Bi2 Br9 Cs1 K2 in P321, No. 150
functional: r2SCAN shifted to the HSE06 gap + spin-orbit coupling
computed onset above band gap: 0.19 eV
onset of direct absorption at 10 per μm: 2.59 eV
direct absorption at 589 nm: 0.00 per μm
efficiency of an ideal solar cell 0.5 μm thick by direct absorption: 13.8 %

Fe1 La3 Sn1 in P4mm, No. 99
functional: DFT (r2SCAN)
energy of formation: -0.35 eV/atom